{"formula": "Hg4BeSTe4", "sg": "Imm2", "xc": "DFT-r2SCAN", "average volume per atom [Å^3/atom]": 30.5}
{"formula": "Ir2Ni", "sg": "Immm", "xc": "DFT-PBEsol", "average volume per atom [Å^3/atom]": 12.9}
{"formula": "MoWVSi6", "sg": "Fmm2", "xc": "PET-MAD-S 1.6 (machine-learned potential)", "average volume per atom [Å^3/atom]": 13.0}
{"formula": "TaNaOCl4", "sg": "C2", "case": "(100) plane strained biaxially by -2.4%", "xc": "rVV10", "average volume per atom [Å^3/atom]": 21.8}
{"formula": "full-Heusler SnCo2Fe", "xc": "TM", "average volume per atom [Å^3/atom]": 13.0}
{"formula": "Zn3Ga3Si2TaO14", "sg": "P321", "xc": "DFT-PBEsol", "average volume per atom [Å^3/atom]": 11.0}
{"formula": "SnSi6C", "sg": "Pm", "case": "(100) plane strained biaxially by -1.5%", "xc": "DFT-r2SCAN", "average volume per atom [Å^3/atom]": 18.1}
{"formula": "FeFrF6", "sg": "R-3", "xc": "DFT-HSE06", "average volume per atom [Å^3/atom]": 19.2}